With the static χ⁽²⁾, static, by perturbation theory, we obtain for RbNbO3 (P-1) a largest static nonlinear optical coefficient d for parallel polarisations of 0.00 pm/V and a powder-averaged static SHG coefficient of 0.00 pm/V.

With the static χ⁽²⁾, static, by perturbation theory, we obtain for BaMg(CO3)2 (No. 166) a largest static nonlinear optical coefficient d for parallel polarisations of 0.00 pm/V and a powder-averaged static SHG coefficient of 0.00 pm/V.

Calculations on BaSrInNbO6 (F-43m) with r2SCAN, static, by perturbation theory yield a largest static nonlinear optical coefficient d for parallel polarisations of 0.38 pm/V and a powder-averaged static SHG coefficient of 0.28 pm/V.

Calculations on TlAgTeO3 (Iba2) with r2SCAN, static, by perturbation theory yield a largest static nonlinear optical coefficient d for parallel polarisations of 8.46 pm/V and a powder-averaged static SHG coefficient of 5.32 pm/V.

Calculations on Ca7H12Cl2 (No. 174) with r2SCAN, static, by perturbation theory yield a largest static nonlinear optical coefficient d for parallel polarisations of 0.23 pm/V and a powder-averaged static SHG coefficient of 0.16 pm/V.

Calculations on SrLu2S4 (Pnma) with the static χ⁽²⁾, static, by perturbation theory yield a largest static nonlinear optical coefficient d for parallel polarisations of 0.00 pm/V and a powder-averaged static SHG coefficient of 0.00 pm/V.

Calculations on matlockite-type CaHCl with the static χ⁽²⁾, static, by perturbation theory yield a largest static nonlinear optical coefficient d for parallel polarisations of 0.00 pm/V and a powder-averaged static SHG coefficient of 0.00 pm/V.

Calculations on GaZr2(PO4)3 (R-3c) with the static χ⁽²⁾, static, by perturbation theory yield a largest static nonlinear optical coefficient d for parallel polarisations of 0.00 pm/V and a powder-averaged static SHG coefficient of 0.00 pm/V.

Calculations on beta-Li3PO4 with r2SCAN, static, by perturbation theory yield a largest static nonlinear optical coefficient d for parallel polarisations of 0.26 pm/V and a powder-averaged static SHG coefficient of 0.17 pm/V.

Calculations on NaI·2H2O (No. 2) with the static χ⁽²⁾, static, by perturbation theory yield a largest static nonlinear optical coefficient d for parallel polarisations of 0.00 pm/V and a powder-averaged static SHG coefficient of 0.00 pm/V.